| crystal | symmetry | system | theory | result |
|---|---|---|---|---|
| CaNiBN | P4/nmm | - | r2SCAN meta-GGA | total magnetic moment per atom 0.00 μB/atom |
| chalcopyrite ZnSiAs2 | No. 122 | carriers: electrons | HSE06 without spin-orbit coupling, over all directions | me* 0.35 m0 |
| CuScSe2 | Pnma | (011) surface | r2SCAN+rVV10 | surface energy σ 0.63 J m⁻² |
| Fe3Al2Si3 | No. 2 | - | r2SCAN meta-GGA | total magnetic moment per atom 0.00 μB/atom |